DFT results

[DFT-r2SCAN] GaBNP in Pmc21: computed direct band gap = 0.860 eV
[vdW-DF2] V2MoRu in Fm-3m (remark: doubtful): average band velocity magnitude at EF = 2.590 10⁵ m/s
[DFT-r2SCAN] SnIrCoSc3 in I4/mmm (remark: doubtful: it relaxed to a cell whose proportions differ from the given one's by over 8%): formation energy from the elements = -0.72 eV/atom
[DFT-PBEsol] LiCaRuGa3 in R3m (remark: without LO-TO splitting): highest-frequency Γ mode without LO–TO splitting = 348 cm-1
[DFT-r2SCAN] NaLi3B2F10 in C2/m, -0.5% biaxial strain in the (001) plane: cell volume per atom = 10.6 Å³ per atom
[r2SCAN+D4] GaAl2As2Sb in Imm2, +3.6% biaxial strain in the (010) plane: cell volume per atom = 25.9 Å³ per atom
[DFT-PBEsol] Zn2SnPbTe4 in I-4: computed direct band gap = 0.985 eV
[DFT-PBEsol] AlZnCa2 in Cmcm: bulk modulus = 41 GPa
[DFT-HSE06] Ga2Ca2SrAs4 in C2/m: formation energy from the elements = -0.92 eV/atom
[WC] Al3GaIn2P6 in P31m (remark: doubtful: it includes the strain energy of another functional's geometry): formation energy from the elements = -0.41 eV/atom
[DFT-r2SCAN] PbSn4Se5 in I4/m, at 4 GPa: cell volume per atom = 26.0 Å³ per atom
[r2SCAN+D3(BJ)] Al2SnSi3O11 in P1: directionally averaged hole effective mass (harmonic mean) = 3.801 m_0, Voigt–Reuss–Hill shear modulus = 33.39 GPa, Hill-averaged Young's modulus = 84.13 GPa, frequency of the highest optical mode at Γ in the computed cell = 1119 cm-1, νH = 0.260